We ran r²SCAN on interfacial In in the Ru(0001)/β-Si3N4(0001) coincidence-lattice supercell (substituting on the most compressed Ru site, one solute atom per 1.58 nm², matched at 25:3 surface cells, rotated by 30°, Si3N4 strained by 2.6% and 2.6%) (remark: not checked against measurements; an idealized interface, with no sites tried inside the Si3N4) and found that its segregation energy from a substitutional site in bulk Ru (negative if bound) is -0.03 eV.
When Mn at the Ru(0001)/O-terminated α-quartz SiO2(0001) coincidence interface (solute at an Ru site, 0.7 Å from the interface plane, 0.82 nm² of interface per solute atom, matching 13:4 surface unit cells, rotated 13.9°, SiO2 at -0.9% and -0.9% strain) is calculated with r²SCAN (remark: not checked against measurements; an idealized interface, with no sites tried inside the SiO2), the segregation energy from a substitutional site in bulk Ru (negative if bound) is -1.27 eV.